According to rev-vdW-DF2, the bond scission of adsorbed Ta(CO)₂ that gives Ta(CO)* and CO* on the Si-terminated (101̄2) surface of TaSi₂ (remark: the barrier may be too low, as DFT didn't follow the whole path) has a transition-state Ta–C bond length for the bond being broken of 2.83 angstrom, an absolute value of the transition-state imaginary frequency, frozen slab of 73 cm-1, a net QTAIM charge on the adsorbate in the transition state of 0.04 e and an E_ZPE(TS) − E_ZPE(IS) of -0.01 eV.